Calculated properties

InAl4SbAs4 (space group R3m); MS2; formation energy per atom: -0.42 eV/atom
ZnRu3 (space group P-6m2); r2SCAN+rVV10 (remark: doubtful: it includes the strain energy of another functional's geometry); formation energy per atom: -0.02 eV/atom
MgKCsSe2 (space group I-4m2); PBEsol; formation energy per atom: -0.95 eV/atom
MgPSe (space group Pmn21); vdW-DF2; formation energy per atom: -0.53 eV/atom
Au2Ag8InSn (space group Cm); PBEsol; formation energy per atom: -0.03 eV/atom
Zn2Mg2Ba (space group C2/m); LAK (remark: doubtful: it includes the strain energy of another functional's geometry); formation energy per atom: -0.09 eV/atom
In2Al5As6Sb (space group R3m); rev-vdW-DF2 (remark: doubtful: it includes the strain energy of another functional's geometry); formation energy per atom: -0.33 eV/atom
Sn3TaS5Se3 (space group Pm); SOGGA (remark: doubtful: it includes the strain energy of another functional's geometry); formation energy per atom: -0.52 eV/atom
AlAg4Y (space group F-43m); revTPSS (remark: doubtful: it includes the strain energy of another functional's geometry); formation energy per atom: -0.17 eV/atom
Ni2PtMo (space group Pmm2); r2SCAN; formation energy per atom: -0.05 eV/atom
MnCoO3 (space group R3); PBEsol; formation energy per atom: -1.42 eV/atom
Al2BiLaO6 (space group R3); r2SCAN+D4; formation energy per atom: -3.00 eV/atom
Ga2AuZnBa (space group Imm2); r2SCAN+SOC; formation energy per atom: -0.54 eV/atom
CaAuZn3 (space group I4mm); HSE06; formation energy per atom: -0.36 eV/atom
Ga2In3Sb5 (space group R3m); r2SCAN+SOC (remark: doubtful: it includes the strain energy of another functional's geometry); formation energy per atom: -0.22 eV/atom
AlTl3Ca2 (space group Cm); HSE06; formation energy per atom: -0.28 eV/atom
ZnCs2Cl2Br2 (space group I4/mmm); HSE06; formation energy per atom: -1.67 eV/atom
GaInZnS3Te (space group P1); WC; formation energy per atom: -0.60 eV/atom
Al3InSb2As2 (space group Cm); LDA (remark: doubtful: it includes the strain energy of another functional's geometry); formation energy per atom: -0.22 eV/atom
Ga5N2As3 (space group R3m); vdW-DF-cx (remark: doubtful: it includes the strain energy of another functional's geometry); formation energy per atom: -0.12 eV/atom
Ga3InY4Se2 (space group Pm); HSE06; formation energy per atom: -1.24 eV/atom
CoFe3Ca2Si4 (space group C222); PET-OMat-S (machine-learned potential); formation energy per atom: -0.50 eV/atom
CdTaTi2 (space group Fm-3m); rVV10; formation energy per atom: 0.14 eV/atom
HfSc2In (space group P4/mmm); PBEsol; formation energy per atom: -0.26 eV/atom